First-principles data

Formula, Space group, Case, Method, Remark, Result, lab value
cubic MgZnAl4O8, F-43m, -, LDA, doubtful: it includes the strain energy of another functional's geometry, formation enthalpy -3.16 eV atom⁻¹, -
HfGeSi2O8, C222, -, r2SCAN, -, lattice parameter along the a axis 5.163 Å; unit cell dimension b 9.276 Å; unit-cell edge length c 5.175 Å; mass per unit volume 5.833 g cm⁻³; mean nearest-neighbour distance 1.814 Å, -
Sr2HgB2O6, R-3m, -3% biaxial strain in the (0001) plane, PBE, doubtful, harmonic mean of the directional hole effective masses 1.243 m₀, -
rhombohedral RbLuAsI, R3m, -, MACE-MPA-0 (machine-learned potential), -, bulk elastic modulus 16 GPa, -
monoclinic Ag3Co3Sn2, Pm, -, PET-OMat-S (machine-learned potential), -, lowest zone-center optical phonon frequency (negative if imaginary) 35.59 cm-1, -
orthorhombic YIn3N4, Cmmm, -0.75% biaxial strain in the (100) plane, MACE-MPA-0 (machine-learned potential), -, mean atomic volume 13.3 Å³ per atom, -
tetragonal HfTeF2, P4/mmm, -, MS2, doubtful; without LO-TO splitting, top zone-centre optical mode 448 cm-1, -
trigonal ZnS, P3m1, -, GLLB-SC, -, theoretical Eg^dir 3.484 eV, "ZnS (zinc blende, F-43m): band gap 3.7 eV"
orthorhombic Co2PtPd, Pmmm, +1.5% biaxial strain in the (001) plane, PBEsol, -, lattice parameter along the a axis 2.679 Å; unit cell dimension b 3.726 Å; unit-cell edge length c 5.234 Å; mass per unit volume 13.33 g cm⁻³; mean nearest-neighbour distance 2.601 Å; minimum first-shell distance around Pd 2.617 Å, -
ZrPtS4, P2/m, -, MACE-MPA-0+D3(BJ) (machine-learned potential), -, mean atomic volume 20.3 Å³ per atom, -
orthorhombic SiGeO4, Pmn21, -, PBEsol, -, harmonic mean of the directional hole effective masses 1.250 m₀, -
rhombohedral Li6WO6, R-3, -, PBE, -, mean atomic volume 10.0 Å³ per atom, -
cubic ZnSO4, F-43m, at 4.5 GPa, PBE, -, effective mass of electrons 0.53 m₀, -
rhombohedral B6N5P, R3, "-3.6% biaxial strain in the (0001) plane, other dimensions held", GW (G0W0 from PBEsol), -, theoretical Eg^dir 4.655 eV, -
monoclinic InGaAl2AsSb3, Pm, -1% uniaxial strain along [010], PBE, doubtful: the gap is so narrow that the bands may be crossed or inverted, theoretical Eg^dir 0.024 eV, -
monoclinic W3MoS6Te2, Pm, -, PBE+D3(BJ), -, theoretical bandgap energy 0.51 eV, -
TaNbN2, C2, -, PET-OMat-S+D3(BJ) (machine-learned potential), -, lowest zone-center optical phonon frequency (negative if imaginary) 165.4 cm-1, -
tetragonal HgGaSe2, I-42m, -, MACE-MPA-0 (machine-learned potential), -, mean atomic volume 26.9 Å³ per atom, -
WS2, P63/mmc, "-3% biaxial strain in the (0001) plane, other dimensions held", PET-OMat-S+D3(BJ) (machine-learned potential), -, E_strain 29.74 meV/atom; mean in-plane stress σ∥ (positive = tensile) -9.643 GPa, -
trigonal PtCo9Al2, P-3m1, at 2.5 GPa, PBEsol, -, magnetic moment per atom 1.08 Bohr magnetons per atom, -
MoAl2, I4/mmm, -, PBEsol, -, electronic density of states near the Fermi level (within about 0.2 eV) 0.893 states/eV per atom; avg. Fermi velocity vF 3.092 10⁵ m/s, -
trigonal InAlAsSb, P3m1, +1.5% biaxial strain in the (10-10) plane, SevenNet-0 (machine-learned potential), -, E_strain 3.038 meV/atom; mean in-plane stress σ∥ (positive = tensile) 1.066 GPa, -
rhombohedral Ga4AlP5, R3m, -2.25% biaxial strain in the (0001) plane, LDA, -, mean atomic volume 19.1 Å³ per atom, -
Pd2AlSi2, P-3m1, on the lattice of Co2AlSi2, PBEsol, -, electronic density of states near the Fermi level (within about 0.2 eV) 0.242 states/eV per atom, -